Computed values

Formula & Case & Theory & Remark & Result \\
\hline
Al(CH3CH(CH2)CH3) adsorbed on Al-terminated γ-TiAl(110) & - & rev-vdW-DF2 & this method missed its lab check & formation energy referenced to solid Al and gas-phase CH₄ and H₂ 1.50 eV \\
B + Hg system (two neutral atoms in free space) & lowest state identified, atoms colliding head-on, vs. initial relative kinetic energy & scalar-relativistic LDA & not checked against measurements & r_min at 1 eV 1.662 angstrom; r_min at 3 eV 1.537 angstrom; r_min at 10 eV 1.331 angstrom; r_min at 30 eV 1.104 angstrom; r_min at 100 eV 0.853 angstrom; r_min at 300 eV 0.642 angstrom \\